Simulation summary

| Formula | Space group | System | Functional | Remark | Result |
|---|---|---|---|---|---|
| (001)-oriented SrRuO3/P4mm-PbTiO3/SrRuO3 heterostructure with SrO-terminated electrodes under short-circuit boundary conditions | - | 17 cation planes thick, ending in TiO2, cubic perovskite SrRuO3 strained to fit the film, abrupt single-domain model, with Sn in place of all the outermost cations at its top interface | PBEsol on r2SCAN+rVV10 geometries | not checked against measurements | [E(P↑) − E(P↓)]/A 0.37 J/m2 |
| amorphous InGaZnO4 of low density (4.75 g/cm³) | - | O atom (bonded to 1 In, 1 Ga and 1 Zn; 2.70 Å from the defect) (the higher in coupling of 2 such) at an O vacancy holding one H (charge -1; as H on metal; the missing O was bonded to 1 In and 2 Ga; nearest metals Ga at 1.6 Å, Ga at 1.8 Å, In at 2.3 Å, Zn at 3.2 Å and Zn at 3.2 Å) | DFT (r2SCAN) | such values missed their lab check; a learned potential made the glass; metals trap two of the electrons, and in HSE06 such forms are almost never as stable as charge +1 | oxygen-17 quadrupolar coupling C_Q 5.27 MHz; EFG asymmetry parameter η 0.03 |
| wurtzite ZnO | P6_3mc, no. 186 | silicon-vacancy pair (Si_Zn–V_Zn), charge +1, spin 1/2, about C1 symmetry, nucleus: Si with 4 O at 1.62 to 1.67 Å, part of the defect, 5.28 Å from the atom with the most spin | DD-PBE0 on HSE06 geometries | - | N↑ − N↓ in the atom's Voronoi cell 0.000 electrons |
| B- and P-doped silica glass with B:P:Si = 3:2:14 (simulated as Si28B6P4O75) | - | one N2 molecule | r2SCAN+rVV10 | not checked against measurements; the glass is a bond-switching model | median permeation barrier over 5 cells (highest point on the lowest-barrier path through the glass, relative to the free gas) 0.92 eV; median ZPE-corrected permeation barrier over 5 cells, from the free gas to the highest point of the easiest path through the amorphous network 0.98 eV; median diffusion barrier over 5 cells (highest point on the lowest-barrier path through the glass, relative to the lowest-energy site) 1.19 eV; ZPE-corrected E_a for diffusion (energy maximum on the lowest-barrier route through the amorphous solid, relative to the deepest site, median of 5 cells) 1.21 eV |
| β-Ga2O3 | - | cerium substituting for gallium, 4i lattice site, nearest-neighbour shell of 6 O atoms, mean separation 2.00 Å | hybrid DFT (HSE06) | - | minimum Ce–O interatomic distance in charge state +1 2.13 Å; off-center displacement of Ce (charge state +1) 0.20 Å; minimum Ce–O interatomic distance in charge state 0 2.22 Å; off-center displacement of Ce (charge state 0) 0.25 Å |
| trisilylamine adsorbed on bare W(110) | - | molecular adsorbate, areal density 0.88 nm⁻² | r2SCAN+rVV10 | partly dissociated, with a bond stretched by over 18%; at best metastable, as a reacted form is lower in r2SCAN+rVV10 | d_min(Si_ads-W_surf) 2.52 Å; d_min(N_ads-W_surf) 2.26 Å; d_min(H_ads-W_surf) 1.82 Å; largest-magnitude change in Si-H bond length on adsorption (signed) 0.285 Å; largest-magnitude change in Si-N bond length on adsorption (signed) 0.094 Å |
| amorphous Si3N4 surface with 4.3 NH2 nm⁻² and 4.3 NH nm⁻² | - | reaction N-H* + MoCp2H2 → N-MoH(C5H5)2* + H2 (MoCp2H2 = bis(cyclopentadienyl)dihydridomolybdenum) at a full inhibitor layer of acetylacetone (enol) (bound by Hacac + NH2* → C5H7O2* + NH3; 3.4 per nm²), less one molecule per cell,, supercell area of 1.16 nm² | r2SCAN+rVV10 | a spectator ligand has slipped on or left its metal; an unconfirmed saddle; one patch of a glass that a learned potential made; the slab has a lower form | transition-state Bader charge of the reacting N atom -1.70 e; transition-state Bader charge of the reacting Mo atom 1.48 e |
| commensurately strained In0.5Ga0.5As on (001) InP | - | P atom (bonded to 4 In at 2.55 to 2.56 Å; 8.2 Å into the InP from the interface) in a stack | hybrid DFT (HSE06) | one small model of the interface; the alloy is an ordered stand-in | ground-state IAO charge of P -0.32 e |